Computed values

DFT (LDA) run on NaBC (space group P-6m2), Ge substitutional on B (GeB), 1 in 12 (remark: doubtful) finished: total spin magnetic moment of the cell = 0.000 μB, largest on-site spin moment = 0.000 μB
SCAN+rVV10 run on Fr2ScInCl6 (space group Fm-3m), neutral Cl vacancy, 30-atom cell finished: total spin magnetic moment of the cell = 1.003 μB, largest on-site spin moment = 0.233 μB
r2SCAN+D3(BJ)-ATM run on NaCaIrH6 (space group F-43m), neutral missing Ir atom (VIr), 72-atom cell (remark: doubtful: the moment doesn't fit the electron count, so bands are partly filled on this k-mesh) finished: total spin magnetic moment of the cell = 0.852 μB, largest on-site spin moment = 0.031 μB
DFT-PBEsol run on CsRbZn2P2 (space group P-3m1), Ba substituting for Cs, 1 in 4 (remark: doubtful) finished: total spin magnetic moment of the cell = 0.222 μB, largest on-site spin moment = 0.043 μB
DFT-PBEsol run on AgBC4N4 (space group P-43m), Zn substituting for B, 1 in 4 finished: total spin magnetic moment of the cell = 1 μB, largest on-site spin moment = 0.137 μB
DFT-r2SCAN run on anatase titanium(IV) oxide (space group I41/amd), Y substitutional on Ti (YTi), 1 in 18 finished: total spin magnetic moment of the cell = 1 μB, largest on-site spin moment = 0.192 μB
MS2 run on alpha-diarsenic tritelluride (space group C2/m), Cr substitutional on Te (CrTe) (site 3 of 3), 1 in 18 (remark: doubtful: the moment doesn't fit the electron count, so bands are partly filled on this k-mesh) finished: total spin magnetic moment of the cell = 3 μB, largest on-site spin moment = 3.173 μB
DFT-HSE06 run on ordered Sc0.75In0.25N (space group Pm-3m), C substitutional on N (CN) (next to 6 Sc), 6.25% C (remark: doubtful) finished: total spin magnetic moment of the cell = 0.253 μB, largest on-site spin moment = 0.020 μB
DFT-r2SCAN run on BiRuF6 (space group R-3), Ti substitutional on Ru (TiRu), 1 in 4 (remark: doubtful: the moment doesn't fit the electron count, so bands are partly filled on this k-mesh) finished: total spin magnetic moment of the cell = 2.911 μB, largest on-site spin moment = 0.601 μB
PBEsol+SOC run on Cs2AcLaS4 (space group P2/m), neutral missing Ac atom (VAc), 32-atom cell finished: total spin magnetic moment of the cell = 2.942 μB, largest on-site spin moment = 0.257 μB, maximum absolute m_orb over all atomic sites = 0.011 μB
SOGGA run on Fe3Co4Al (space group P4/mmm), Ru substitutional on Co (RuCo), 1 in 16 (remark: doubtful) finished: total spin magnetic moment of the cell = 55.32 μB
DFT (LDA) run on ordered W0.5Mo0.5SeTe (space group P3m1), Bi substitutional on Te (BiTe) (site 2 of 4), 1 in 12 (remark: doubtful) finished: total spin magnetic moment of the cell = 0.250 μB, largest on-site spin moment = 0.056 μB